Relaxed structures from a DFT study of these cases:
- an N vacancy with added F near the interface of Al2SiO5 on GaN(0001)
- an N vacancy near the interface of Al2SiO5 on GaN(0001)

They can include metastable forms and reference structures, such as a clean host or a free molecule. Learned potentials proposed many of the starting structures, and made any amorphous part.

A periodic cell (Al30FGa75H4N74O76Si15), relaxed in HSE06:
275
Lattice="11.4785 0 0 -0.4415 11.47 0 0.5053 -0.5656 23.5528" pbc="T T T"
N 0.521 1.685 0.045
N 2.754 4.047 0.049
N 1.06 10.064 0.019
N 3.616 0.924 0.101
N 11.229 4.782 0.057
N 8.089 5.59 0.14
N 10.412 7.826 0.068
N 7.287 8.646 0.145
N 9.436 10.88 0.085
N 4.996 6.346 0.236
Ga 8.49 0.717 0.524
Ga 5.402 1.518 0.561
Ga 7.606 3.747 0.591
Ga 5.845 9.839 0.608
Ga 2.842 10.557 0.607
Ga 2.295 2.253 0.665
Ga 10.72 3.004 0.656
Ga 4.531 4.519 0.676
Ga 1.489 5.338 0.706
Ga 9.911 6.036 0.668
Ga 3.579 7.563 0.733
Ga 0.756 8.221 0.7
Ga 9.044 9.084 0.735
Ga -0.253 11.369 0.682
Ga 6.777 6.889 0.784
N 8.502 0.688 2.505
N 5.43 1.458 2.534
N 2.326 2.219 2.61
N 10.717 2.981 2.604
N 7.634 3.754 2.558
N 4.539 4.509 2.63
N 9.856 6.052 2.619
N 0.597 8.337 2.646
N 5.865 9.888 2.571
N 2.789 10.623 2.578
N -0.299 11.385 2.615
N 1.463 5.292 2.66
N 6.772 6.827 2.695
N 3.654 7.582 2.68
N 8.995 9.107 2.658
Ga 6.746 0.195 3.198
Ga 3.664 0.939 3.204
Ga 0.566 1.706 3.24
Ga 8.943 2.468 3.191
Ga 5.87 3.236 3.206
Ga 11.169 4.764 3.24
Ga 8.092 5.525 3.243
Ga 4.985 6.295 3.247
Ga 7.202 8.629 3.25
Ga 4.108 9.373 3.248
Ga 9.4 10.908 3.227
Ga 2.78 3.996 3.252
Ga 1.902 7.066 3.306
Ga 10.312 7.828 3.269
Ga 1.034 10.122 3.252
N 8.949 2.466 5.147
N 6.747 0.187 5.158
N 3.653 0.938 5.168
N 0.564 1.699 5.194
N 5.863 3.236 5.16
N 2.769 3.991 5.199
N 11.164 4.76 5.186
N 8.076 5.527 5.188
N 4.976 6.297 5.193
N 1.89 7.067 5.24
N 10.292 7.835 5.213
N 7.185 8.611 5.196
N 4.097 9.368 5.197
N 1.014 10.13 5.204
N 9.395 10.898 5.177
Ga 11.599 -0.081 5.836
Ga 8.511 0.693 5.803
Ga 5.414 1.458 5.79
Ga 2.332 2.208 5.824
Ga 10.712 2.975 5.795
Ga 7.627 3.736 5.791
Ga 4.538 4.512 5.804
Ga 1.45 5.271 5.82
Ga 9.845 6.042 5.803
Ga 6.741 6.812 5.797
Ga 3.668 7.579 5.83
Ga 8.954 9.112 5.816
Ga 5.855 9.878 5.826
Ga 2.775 10.633 5.843
Ga 0.577 8.355 5.852
N 5.4 1.462 7.736
N 10.71 2.974 7.745
N 7.621 3.733 7.739
N 4.52 4.513 7.75
N 9.844 6.041 7.742
N 6.724 6.804 7.744
N 11.579 -0.092 7.801
N 8.512 0.69 7.751
N 2.319 2.201 7.789
N 1.445 5.276 7.762
N 3.66 7.574 7.771
N 0.58 8.367 7.801
N 8.944 9.098 7.766
N 5.838 9.872 7.776
N 2.762 10.622 7.804
Ga 8.064 5.534 8.323
Ga 6.734 0.2 8.354
Ga 3.66 0.928 8.415
Ga 0.537 1.697 8.394
Ga 8.951 2.472 8.383
Ga 5.842 3.246 8.367
Ga 2.763 4.003 8.388
Ga 11.16 4.756 8.36
Ga 4.959 6.289 8.405
Ga 1.901 7.062 8.392
Ga 10.287 7.827 8.373
Ga 7.17 8.585 8.379
Ga 9.36 10.871 8.429
Ga 4.078 9.336 8.454
Ga 1.004 10.146 8.478
N 8.073 5.543 10.248
N 6.726 0.224 10.275
N 8.955 2.488 10.343
N 5.829 3.262 10.308
N 2.737 4.002 10.348
N 11.16 4.747 10.305
N 1.898 7.054 10.321
N 10.313 7.808 10.308
N 7.146 8.568 10.318
N 3.659 0.925 10.377
N 0.513 1.688 10.357
N 4.942 6.266 10.357
N 4.064 9.307 10.416
N 9.307 10.855 10.402
N 0.988 10.178 10.485
Ga 5.428 1.466 10.934
Ga 2.298 2.203 10.869
Ga 7.604 3.787 10.87
Ga 1.425 5.297 10.927
Ga 9.83 6.035 10.851
Ga 6.719 6.777 10.892
Ga 0.588 8.328 10.931
Ga 5.85 9.886 10.903
Ga 11.484 -0.072 11.026
Ga 8.446 0.718 10.974
Ga 10.707 2.997 10.967
Ga 4.505 4.507 11.001
Ga 8.917 9.016 11.005
Ga 3.636 7.514 11.111
Ga 2.815 10.617 11.126
H 9.038 8.638 12.484
O 5.96 10.353 12.616
O 2.256 2.043 12.735
O 7.569 3.822 12.717
O 9.762 5.643 12.691
O 6.812 6.399 12.678
O 0.981 8.231 12.735
O 8.339 1.092 12.843
O 5.489 1.802 12.797
O 4.166 4.154 12.838
O 1.121 5.467 12.809
O 11.06 0.352 12.862
O 11.113 3.131 12.876
O 3.539 7.049 12.886
O 3.25 10.672 12.916
Al 0.614 1.727 13.472
Al 3.895 2.224 13.525
Al 7.124 2.268 13.469
Al 11.11 4.808 13.459
Al 8.163 5.445 13.494
Al 2.105 6.631 13.739
Al 9.5 0.175 13.87
O 8.131 10.087 13.972
Si 6.447 10.077 14.084
Si 0.555 8.83 14.173
Al 6.336 7.055 14.281
Si 4.264 4.755 14.369
O 10.494 8.904 14.449
Si 2.848 10.867 14.444
O 1.365 10.175 14.512
O 8.117 7.069 14.583
O 5.925 8.657 14.61
O 3.502 0.988 14.773
O 5.476 5.649 14.819
Al 8.834 8.65 14.827
O 8.623 4.551 14.925
O 4.2 3.226 15.011
O 2.82 5.322 14.963
O 1.121 7.503 15.02
O 0.806 1.494 15.101
O 7.114 2.437 15.15
O 6.501 -0.307 15.176
O 11.106 5.213 15.227
O 9.644 0.751 15.45
O 3.556 10.322 15.862
Si 9.682 4.761 16.038
Al 3.816 2.129 16.434
Al 11.521 6.736 16.362
O 8.608 9.241 16.402
Si 6.665 2.444 16.647
Al 1.1 1.062 16.688
Al 2.369 4.623 16.661
Al 5.207 10.989 16.669
O 5.389 1.391 16.832
O 1.273 3.284 16.883
O 9.89 3.386 16.889
Al 9.402 1.204 17.034
O 9.724 6.112 16.99
O 0.755 10.737 16.975
O 1.513 6.097 17.155
O 4.122 7.28 17.245
O 2.758 1.028 17.331
O 11.212 8.179 17.292
O 3.712 3.724 17.441
O 6.309 3.808 17.361
Al 2.644 10.684 17.42
O 7.768 1.651 17.618
O 6.831 6.851 17.676
Al 11.362 3.199 17.84
Si 8.14 9.668 17.829
O 6.531 10.104 17.776
O 11.157 1.374 17.942
Si 0.382 9.463 17.929
Al 2.533 7.355 17.956
O 2.003 9.057 18.118
O 9.329 -0.314 18.237
Si 5.38 7.145 18.247
O 4.214 10.76 18.233
Al 8.487 6.762 18.283
Al 5.083 3.908 18.654
O 8.509 8.466 18.839
O 5.008 5.732 19.106
O 11.194 4.137 19.244
O 11.191 10.129 19.208
Al 10.711 0.087 19.29
Al 5.46 10.114 19.282
O 8.782 5.401 19.405
O 5.166 8.33 19.372
Al 7.442 1.792 19.455
O 2.483 6.561 19.477
O 9.05 2.637 19.599
O 6.017 2.766 19.715
Si 9.685 4.173 19.834
O 7.056 0.09 19.99
O 3.691 4.111 20.144
Si 3.628 5.733 20.126
O 10.702 0.918 20.901
O 5.336 10.041 21.16
O 1.745 -0.405 21.333
O 1.433 2.678 21.323
O 11.473 5.937 21.269
O 2.956 8.96 21.251
O 7.584 1.953 21.411
O 10.065 3.802 21.43
O 9.39 7.458 21.404
O 0.316 8.579 21.403
O 8.018 9.919 21.39
O 6.401 4.441 21.496
O 4.168 6.493 21.456
O 6.392 7.489 21.494
Al 4.617 8.396 21.494
Si 6.721 10.847 21.534
Al 9.396 2.128 21.551
Si 6.117 2.84 21.587
Al 0.895 1.038 21.73
O 4.596 2.223 21.665
Al 3.149 3.266 21.658
Al 0.411 4.304 21.694
F 2.155 4.924 21.763
Si 10.91 7.293 21.831
Al 7.938 8.221 21.803
Si 1.578 9.527 21.779
Al 5.779 5.937 21.976
H 4.12 0.43 22.635
H 9.933 10.237 22.621
H 8.598 5.064 22.675
N 7.178 -0.331 23.316
N 9.48 1.929 23.457
N 6.343 2.726 23.511
N 4.62 8.687 23.514

A periodic cell (Al30Ga75H4N75O76Si15), relaxed in r2SCAN:
275
Lattice="11.4785 0 0 -0.4415 11.47 0 0.5053 -0.5656 23.5528" pbc="T T T"
N 5.809 3.296 0.009
N 2.734 4.001 0.02
N 11.182 4.736 0.027
N 1.047 10.121 0.014
N 3.619 0.915 0.088
N 0.498 1.687 0.064
N 8.097 5.575 0.147
N 10.371 7.826 0.057
N 7.311 8.629 0.091
N 9.438 10.881 0.086
N 5.051 6.333 0.202
N 1.925 7.044 0.212
Ga 8.492 0.708 0.527
Ga 5.406 1.48 0.568
Ga 7.609 3.753 0.623
Ga 5.88 9.828 0.582
Ga 2.848 10.539 0.606
Ga 2.281 2.225 0.684
Ga 10.689 2.994 0.673
Ga 4.489 4.557 0.698
Ga 1.455 5.314 0.671
Ga 9.92 6.035 0.68
Ga 3.64 7.56 0.7
Ga 0.673 8.303 0.695
Ga 9.037 9.079 0.728
Ga -0.259 11.377 0.702
Ga 6.798 6.884 0.771
N 8.504 0.683 2.503
N 5.433 1.447 2.528
N 2.328 2.203 2.615
N 10.704 2.972 2.613
N 7.629 3.748 2.57
N 4.527 4.508 2.634
N 9.862 6.047 2.625
N 5.881 9.884 2.552
N 2.793 10.613 2.575
N -0.3 11.385 2.629
N 1.449 5.247 2.654
N 6.782 6.822 2.687
N 3.689 7.583 2.675
N 0.575 8.358 2.658
N 8.992 9.103 2.652
Ga 6.753 0.182 3.197
Ga 3.665 0.922 3.207
Ga 0.562 1.702 3.249
Ga 8.938 2.458 3.204
Ga 5.86 3.232 3.205
Ga 11.172 4.755 3.249
Ga 8.097 5.527 3.247
Ga 1.906 7.055 3.22
Ga 7.206 8.622 3.248
Ga 4.12 9.361 3.239
Ga 9.401 10.899 3.23
Ga 2.765 3.989 3.26
Ga 4.992 6.301 3.251
Ga 10.314 7.829 3.276
Ga 1.037 10.119 3.264
N 6.752 0.179 5.156
N 3.657 0.932 5.168
N 0.567 1.694 5.199
N 8.951 2.458 5.154
N 5.864 3.229 5.155
N 2.773 3.981 5.206
N 11.163 4.753 5.194
N 8.08 5.522 5.19
N 4.984 6.288 5.196
N 1.894 7.06 5.196
N 10.292 7.829 5.22
N 7.19 8.605 5.195
N 4.105 9.366 5.193
N 1.021 10.129 5.213
N 9.4 10.89 5.179
Ga 0.126 -0.089 5.84
Ga 8.516 0.683 5.804
Ga 5.418 1.45 5.787
Ga 2.336 2.201 5.827
Ga 10.716 2.97 5.799
Ga 7.628 3.731 5.789
Ga 4.54 4.506 5.802
Ga 1.455 5.276 5.805
Ga 9.849 6.036 5.806
Ga 6.744 6.807 5.799
Ga 3.662 7.572 5.808
Ga 0.589 8.342 5.835
Ga 8.958 9.104 5.819
Ga 5.859 9.869 5.824
Ga 2.783 10.624 5.844
N 5.407 1.455 7.732
N 10.719 2.967 7.747
N 7.627 3.728 7.736
N 4.526 4.507 7.747
N 9.852 6.035 7.744
N 6.731 6.8 7.745
N 11.588 -0.1 7.804
N 8.524 0.68 7.751
N 2.325 2.193 7.792
N 1.452 5.274 7.754
N 3.664 7.569 7.758
N 0.591 8.358 7.793
N 8.953 9.09 7.769
N 5.847 9.863 7.775
N 2.773 10.614 7.806
Ga 6.743 0.192 8.345
Ga 8.072 5.53 8.318
Ga 3.667 0.919 8.413
Ga 0.543 1.689 8.397
Ga 8.959 2.466 8.376
Ga 5.847 3.241 8.358
Ga 2.767 4 8.381
Ga 11.17 4.751 8.357
Ga 4.963 6.286 8.395
Ga 1.91 7.057 8.392
Ga 10.3 7.821 8.37
Ga 7.18 8.579 8.382
Ga 9.373 10.861 8.43
Ga 4.087 9.326 8.45
Ga 1.015 10.136 8.475
N 8.084 5.541 10.242
N 6.739 0.215 10.262
N 8.964 2.48 10.334
N 5.836 3.257 10.298
N 2.745 3.997 10.343
N 11.171 4.74 10.305
N 4.948 6.263 10.348
N 1.91 7.048 10.326
N 10.328 7.803 10.308
N 7.162 8.564 10.323
N 3.668 0.915 10.377
N 0.52 1.68 10.361
N 4.079 9.298 10.416
N 9.329 10.839 10.405
N 1.004 10.168 10.488
Ga 7.613 3.784 10.847
Ga 9.842 6.03 10.846
Ga 5.439 1.457 10.914
Ga 2.307 2.197 10.86
Ga 1.435 5.29 10.93
Ga 6.725 6.771 10.882
Ga 0.6 8.321 10.936
Ga 5.863 9.881 10.902
Ga 11.505 -0.082 11.034
Ga 8.466 0.7 10.95
Ga 10.712 2.991 10.967
Ga 4.514 4.505 10.989
Ga 8.933 9.004 11.015
Ga 3.65 7.508 11.116
Ga 2.829 10.606 11.127
H 9.059 8.618 12.487
O 5.985 10.382 12.606
O 2.273 2.037 12.726
O 7.583 3.815 12.696
O 9.769 5.65 12.689
O 6.803 6.379 12.665
O 1 8.231 12.746
O 8.388 1.065 12.812
O 5.509 1.788 12.777
O 4.169 4.156 12.823
O 1.127 5.467 12.814
O 11.106 0.333 12.881
O 11.115 3.127 12.879
O 3.56 7.038 12.896
O 3.271 10.631 12.919
Al 7.162 2.239 13.4
Al 0.635 1.735 13.478
Al 3.917 2.224 13.5
Al 11.112 4.808 13.463
Al 8.165 5.435 13.481
Al 2.112 6.634 13.742
Al 9.531 0.152 13.862
O 8.148 10.068 13.973
Si 6.46 10.07 14.074
Si 0.575 8.839 14.184
Al 6.325 7.05 14.259
Si 4.263 4.757 14.358
Si 2.864 10.863 14.442
O 10.511 8.874 14.474
O 1.363 10.2 14.525
O 8.107 7.054 14.574
O 5.909 8.653 14.581
O 3.531 0.987 14.752
O 5.464 5.658 14.824
Al 8.842 8.626 14.821
O 8.639 4.542 14.908
O 4.247 3.221 14.984
O 2.809 5.301 14.967
O 1.162 7.523 15.041
O 0.861 1.602 15.119
O 7.271 2.309 15.073
O 6.528 -0.324 15.179
O 11.111 5.244 15.23
O 9.736 0.689 15.455
O 3.568 10.332 15.87
Si 9.677 4.79 16.037
Al 3.865 2.135 16.399
Al 11.514 6.767 16.357
O 8.588 9.181 16.408
Si 6.761 2.417 16.542
Al 1.119 1.156 16.716
Al 2.363 4.639 16.677
Al 5.223 11.002 16.664
O 5.444 1.418 16.766
O 9.896 3.449 16.922
Al 9.421 1.112 17.037
O 1.283 3.291 16.998
O 9.697 6.155 16.979
O 0.742 10.816 16.989
O 6.457 3.89 17.057
O 1.485 6.101 17.181
O 4.082 7.237 17.207
O 2.797 1.072 17.322
O 11.224 8.221 17.282
O 3.766 3.767 17.397
Al 2.653 10.732 17.42
O 7.803 1.63 17.578
O 6.758 6.767 17.69
Si 8.13 9.636 17.831
O 6.53 10.096 17.771
Al 11.33 3.225 17.9
Al 2.498 7.406 17.923
Si 0.382 9.517 17.918
O 11.131 1.393 17.975
O 2.009 9.117 18.085
O 9.343 -0.364 18.23
Si 5.311 7.114 18.245
O 4.23 10.805 18.236
Al 5.283 4.008 18.345
Al 8.431 6.743 18.255
O 8.459 8.428 18.851
O 4.881 5.659 19.109
O 11.19 10.136 19.224
Al 10.694 0.086 19.313
O 11.132 4.133 19.332
O 5.126 8.318 19.332
Al 5.456 10.096 19.267
Al 7.347 1.817 19.413
O 5.941 2.803 19.4
O 8.679 5.363 19.356
O 2.461 6.761 19.503
O 8.996 2.604 19.593
Si 9.575 4.148 19.812
O 7.118 0.099 19.992
Si 3.528 5.853 20.182
O 3.15 4.378 20.558
O 10.651 0.941 20.917
O 5.392 10.015 21.125
O 2.977 9.087 21.246
O 1.691 -0.366 21.313
O 9.48 7.314 21.33
O 7.5 2.027 21.38
O 1.367 2.72 21.386
O 9.919 3.846 21.437
O 6.314 4.414 21.433
O 0.27 5.904 21.357
O 4.198 6.609 21.443
O 6.479 7.444 21.411
O 0.341 8.569 21.398
O 8.084 9.871 21.362
Al 9.313 2.129 21.548
Al 4.598 8.435 21.53
Si 6.782 10.8 21.507
O 4.639 2.199 21.557
Al 3.154 3.126 21.718
Al 11.721 4.213 21.679
Al 8.032 8.146 21.732
Al 0.827 1.048 21.764
Si 6.112 2.856 21.775
Si 11 7.238 21.832
Si 1.569 9.57 21.779
Al 5.785 5.95 21.939
H 4.122 0.387 22.62
H 9.939 10.237 22.619
H 8.62 5.049 22.681
N 7.207 -0.33 23.279
N 9.444 1.923 23.446
N 4.664 8.714 23.501
